Simulation summary

gaseous MoCl2(CO)3, name: tricarbonyldichloromolybdenum
functional: ωB97M-V//ωB97X-D3(BJ)
remark: not checked against measurements; spin-contaminated
E(neutral) − E(anion) at the anion's equilibrium geometry: 3.87 eV

gaseous IrCl2Br2, name: dibromodichloroiridium
functional: B2GP-PLYP-D3(BJ)//ωB97X-D3(BJ)
remark: not checked against measurements
E(neutral) − E(anion) at the anion's equilibrium geometry: 4.48 eV

gaseous RhS2, name: rhodium disulfide
functional: ωB97M-V//ωB97X-D3(BJ)
remark: not checked against measurements; a ground state's spin is unsure; spin-contaminated; lacks the spin-orbit correction
E(neutral) − E(anion) at the anion's equilibrium geometry: 3.01 eV

gaseous In(NMe3), name: (trimethylamine)indium
functional: r2SCAN-D4//ωB97X-D3(BJ)
remark: not checked against measurements; more diffuse functions might bind the anion more; the ion is at best metastable
E(neutral) − E(anion) at the anion's equilibrium geometry: 0.23 eV

gaseous SOBr2, name: thionyl bromide
functional: ωB97M-V//ωB97X-D3(BJ)
remark: not checked against measurements; an electronic state is unsure
E(neutral) − E(anion) at the anion's equilibrium geometry: 4.62 eV

gaseous SeBr(NH2), name: amidobromoselenium
functional: ωB97M-V//ωB97X-D3(BJ)
remark: not checked against measurements; spin-contaminated
vertical photodetachment energy of the anion (loosely associated fragments): 3.95 eV

gaseous IrCp(CO), name: carbonyl(cyclopentadienyl)iridium
functional: PBE0-D3(BJ)//ωB97X-D3(BJ)
remark: not checked against measurements
E(neutral) − E(anion) at the anion's equilibrium geometry: 1.74 eV

gaseous SiF3(OEt), name: ethoxytrifluorosilane
functional: r2SCAN-D4//ωB97X-D3(BJ)
remark: not checked against measurements; the ion is at best metastable
E(neutral) − E(anion) at the anion's equilibrium geometry: 1.80 eV

gaseous TeOCl, name: chlorooxotellurium
functional: r2SCAN-D4//ωB97X-D3(BJ)
remark: not checked against measurements; a ground state's spin is unsure
E(neutral) − E(anion) at the anion's equilibrium geometry: 2.10 eV

gaseous SiEt2Cl2, name: dichlorodiethylsilane
functional: ωB97M-V//ωB97X-D3(BJ)
remark: not checked against measurements; the ion is at best metastable
E(neutral) − E(anion) at the anion's equilibrium geometry: 2.08 eV

gaseous GeF(dmamp), name: (1-dimethylamino-2-methyl-2-propoxo)fluorogermanium
functional: B2GP-PLYP-D3(BJ)//ωB97X-D3(BJ)
remark: not checked against measurements; the ion is at best metastable
VDE of the rearranged anion: 0.81 eV

gaseous CNMe, name: methyl isocyanide
functional: PBE0-D3(BJ)//ωB97X-D3(BJ)
remark: not checked against measurements; the ion is at best metastable
vertical photodetachment energy of the anion (loosely associated fragments): 4.08 eV

gaseous ZrClI, name: chloroiodozirconium
functional: r2SCAN-D4//ωB97X-D3(BJ)
remark: not checked against measurements; a ground state's spin is unsure; probably a little low, as the bonds to iodine come out too short
E(neutral) − E(anion) at the anion's equilibrium geometry: 1.44 eV

gaseous benzotriazole
functional: r2SCAN-D4//ωB97X-D3(BJ)
remark: not checked against measurements; more diffuse functions might bind the anion more; the ion is at best metastable
E(neutral) − E(anion) at the anion's equilibrium geometry: 0.13 eV

gaseous TiCl3(OSiH3), name: trichloro(siloxo)titanium
functional: ωB97M-V//ωB97X-D3(BJ)
remark: not checked against measurements; unsure, as CCSD(T) disagrees
E(neutral) − E(anion) at the anion's equilibrium geometry: 3.33 eV

gaseous OsF3, name: osmium trifluoride
functional: B2GP-PLYP-D3(BJ)//ωB97X-D3(BJ)
remark: not checked against measurements; includes a large, rough spin-orbit shift; not a one-electron transition, so may not be a spectrum's first strong band
E(neutral) − E(anion) at the anion's equilibrium geometry: 3.02 eV

gaseous CF3CH=CHF, name: (E)-1,3,3,3-tetrafluoropropene
functional: B2GP-PLYP-D3(BJ)//ωB97X-D3(BJ)
remark: not checked against measurements; the ion is at best metastable
E(neutral) − E(anion) at the anion's equilibrium geometry: 0.93 eV

gaseous Hthd, name: 2,2,6,6-tetramethyl-3,5-heptanedione (enol)
functional: PBE0-D3(BJ)//ωB97X-D3(BJ)
remark: not checked against measurements; more diffuse functions might bind the anion more; the ion is at best metastable
E(neutral) − E(anion) at the anion's equilibrium geometry: 0.28 eV

gaseous c-Si6H12, name: cyclohexasilane
functional: r2SCAN-D4//ωB97X-D3(BJ)
remark: not checked against measurements
E(neutral) − E(anion) at the anion's equilibrium geometry: 1.33 eV

gaseous B(NH3), name: ammineboron
functional: CCSD(T)//ωB97X-D3(BJ)
remark: not checked against measurements
vertical photodetachment energy of the anion (loosely associated fragments): 1.91 eV

gaseous CrO2Cl, name: chlorodioxochromium
functional: CCSD(T)//ωB97X-D3(BJ)
remark: not checked against measurements
E(neutral) − E(anion) at the anion's equilibrium geometry: 4.03 eV

gaseous ZrCl(OEt), name: chloro(ethoxo)zirconium
functional: PBE0-D3(BJ)//ωB97X-D3(BJ)
remark: not checked against measurements
E(neutral) − E(anion) at the anion's equilibrium geometry: 0.93 eV

gaseous ZrCl(NH2), name: amidochlorozirconium
functional: ωB97M-V//ωB97X-D3(BJ)
remark: not checked against measurements
E(neutral) − E(anion) at the anion's equilibrium geometry: 1.09 eV

gaseous FeF(CO)3, name: tricarbonylfluoroiron
functional: B2GP-PLYP-D3(BJ)//ωB97X-D3(BJ)
remark: not checked against measurements; spin-contaminated
E(neutral) − E(anion) at the anion's equilibrium geometry: 2.29 eV